Computed values

Task: estimate the VASP (PBEsol with hybrid band edges) result for 3C-SiC, doped with 10^16.5 cm⁻³ Al, grown at 1350 °C with anion share 0.6 and 10^−1 bar of hydrogen (remark: hydrogen from H2 or its compound with the anion, whichever gives it the lower chemical potential).
Answer: log10 of the holes per cm³ 16.49, acceptor level 0.0839 eV, log10 of the compensating charge per cm³ 13.72 and supersaturation -0.974 eV